DFT results

r²SCAN gives a neutral nickel monovacancy (7-fold site) in NiHfSi (R-3m, rhombohedral) (36-atom host supercell) an average outward displacement of the defect's nearest neighbors of -0.098 Å and a maximum host-atom displacement Δr_max of 0.292 Å. r²SCAN predicts that a neutral Ta vacancy in TaW2Mo (F-43m) (32-atom cell) has an average outward displacement of the defect's nearest neighbors of -0.057 Å and a maximum host-atom displacement Δr_max of 0.062 Å. r²SCAN gives a neutral Ta vacancy (next to 12 Pd) in Ta3Pd7Au2 (I4/mmm) (24-atom cell) an average outward displacement of the defect's nearest neighbors of 0.014 Å and a maximum host-atom displacement Δr_max of 0.071 Å. r²SCAN gives a neutral palladium monovacancy (next to 4 La and 8 Pd) in Pd6ZrLa (P4/mmm, tetragonal) (32-atom host supercell) an average outward displacement of the defect's nearest neighbors of -0.016 Å and a maximum host-atom displacement Δr_max of 0.078 Å. HSE predicts that a neutral oxygen monovacancy (next to 2 Ta and 1 Ti) in Ta2TiMgO8 (C2, monoclinic) (48-atom host supercell) has an average outward displacement of the defect's nearest neighbors of -0.020 Å and a maximum host-atom displacement Δr_max of 0.222 Å. r²SCAN gives a neutral Si vacancy in V5RhSi2 (P-4m2) (32-atom cell) an average outward displacement of the defect's nearest neighbors of -0.026 Å and a maximum host-atom displacement Δr_max of 0.067 Å. r2SCAN+D3(BJ) gives a neutral fluorine monovacancy in TeP2O6F2 (P-3, trigonal) (33-atom host supercell) an average outward displacement of the defect's nearest neighbors of -0.092 Å and a maximum host-atom displacement Δr_max of 0.487 Å. r²SCAN predicts that a neutral calcium monovacancy in GaCu3Ca2 (P6_3/mmc, hexagonal) (36-atom host supercell) has an average outward displacement of the defect's nearest neighbors of -0.023 Å and a maximum host-atom displacement Δr_max of 0.639 Å. r²SCAN predicts that a neutral aluminum antisite on the zirconium site (site 2 of 2) in AlZr4C2Sb (P-6m2, hexagonal) (32-atom host supercell) has an average outward displacement of the defect's nearest neighbors of -0.015 Å and a maximum host-atom displacement Δr_max of 0.235 Å. r2SCAN+D3(BJ) gives a neutral Ga vacancy (site 7 of 8) in Ga8Te4SeS3 (Pm) (32-atom cell) an average outward displacement of the defect's nearest neighbors of -0.250 Å and a maximum host-atom displacement Δr_max of 1.056 Å. HSE gives a neutral sulfur antisite on the selenium site (site 1 of 2) in Cd4SSe2Te (Pma2, orthorhombic) (32-atom host supercell) an average outward displacement of the defect's nearest neighbors of -0.085 Å and a maximum host-atom displacement Δr_max of 0.087 Å. r²SCAN gives a neutral cadmium monovacancy (site 3 of 3) in InCd6CuO8 (P-42m, tetragonal) (32-atom host supercell) an average outward displacement of the defect's nearest neighbors of 0.197 Å and a maximum host-atom displacement Δr_max of 0.200 Å. r²SCAN gives a neutral In vacancy (site 3 of 3) in In5GaP4Sb2 (C222) (24-atom cell) an average outward displacement of the defect's nearest neighbors of -0.150 Å and a maximum host-atom displacement Δr_max of 0.199 Å. r²SCAN predicts that a neutral zirconium antisite on the palladium site in InPdZrLi (F-43m, cubic) (32-atom host supercell) has an average outward displacement of the defect's nearest neighbors of 0.086 Å and a maximum host-atom displacement Δr_max of 0.119 Å. r2SCAN+D3(BJ) gives a neutral sulfur monovacancy (site 3 of 4) in SnTi2TaS8 (C2/m, monoclinic) (24-atom host supercell) an average outward displacement of the defect's nearest neighbors of -0.135 Å and a maximum host-atom displacement Δr_max of 1.279 Å. GGA-PBEsol gives a neutral strontium monovacancy (12-fold site) in strontium phosphide (Sr3P2) (P-3m1, trigonal) (30-atom host supercell) an average outward displacement of the defect's nearest neighbors of -0.100 Å and a maximum host-atom displacement Δr_max of 0.426 Å.